First-principles data

amorphous HfO2 with 6.7 OH per nm², trimethylgallium adsorbed on a full inhibitor layer of butanethiol (bound by BuSH + OH* → C4H9S* + H2O; 3.3 per nm²), less one molecule per cell,, 1.19 nm² cell | r2SCAN+rVV10 (remark: not checked against measurements; one patch of a glass that a learned potential made) | molecular adsorption energy (negative if bound): -0.99 eV
clean TiN(100) surface, bis(N,N'-diisopropylacetamidinato)manganese adsorbed on a full inhibitor layer of aniline (bound by aniline → C6H6N* + ½ H2; 4.5 per nm²), 1.78 nm² cell | r2SCAN+rVV10 (remark: not checked against measurements) | molecular adsorption energy (negative if bound): -0.72 eV
pristine Cu(111), (tert-butylimido)tris(dimethylamido)tantalum adsorbed on a full inhibitor layer of butanethiol (bound by BuSH → C4H9S* + ½ H2; 6.1 per nm²), less one molecule per cell,, 1.48 nm² cell | r2SCAN+rVV10 (remark: not checked against measurements) | molecular adsorption energy (negative if bound): -0.66 eV
pristine Mo(110), MoCl5 adsorbed on a full inhibitor layer of octylphosphonic acid (bound by OctPO3H2 → PC8H18O3* + ½ H2; 5.9 per nm²), less one molecule per cell,, 1.54 nm² cell | optB88-vdW//r2SCAN+rVV10 (remark: not checked against measurements; the adsorbed precursor is ionized, so this holds only at about one per cell; the reference layer relaxed to a lower form) | molecular adsorption energy (negative if bound): -1.65 eV
amorphous SiO2 with 4.1 OH per nm², bis(1-dimethylamino-2-propoxo)copper adsorbed on a full inhibitor layer of (dimethylamino)trimethylsilane (bound by SiMe3(NMe2) + H* → SiC3H9* + C2H7N; 2.8 per nm²), 1.45 nm² cell | rev-vdW-DF2//r2SCAN+rVV10 (remark: not checked against measurements; crowded by its periodic images; one patch of a glass that a learned potential made; the slab has a lower form) | molecular adsorption energy (negative if bound): -0.61 eV
pristine Ru(0001), tetrakis(tert-butoxo)hafnium adsorbed on a full inhibitor layer of (dimethylamino)trimethylsilane (bound by SiMe3(NMe2) → SiC5H14N* + ½ H2; 1.9 per nm²), 1.57 nm² cell | optB88-vdW//r2SCAN+rVV10 (remark: not checked against measurements) | molecular adsorption energy (negative if bound): -1.03 eV
AlN(0001), with NH2 on three in four of the top Al atoms and NH3 on the rest, carrying the product of RuCpEt(CO)2 → Ru(C5H5)Et(CO)* + CO, H2 adsorbed, 1.00 nm² cell | ωB97M-V//r2SCAN+rVV10 (remark: not checked against measurements; the polar slab has an unscreened field; the precursor's own reaction is doubtful) | molecular adsorption energy (negative if bound): -0.10 eV
pristine Pt(111), H2O adsorbed on a full inhibitor layer of acetylacetone (enol) (bound by Hacac → C5H7O2* + ½ H2; 2.4 per nm²), 1.67 nm² cell | rev-vdW-DF2//r2SCAN+rVV10 (remark: r2SCAN+rVV10 missed its lab check on layers' densities and losses) | molecular adsorption energy (negative if bound): -0.33 eV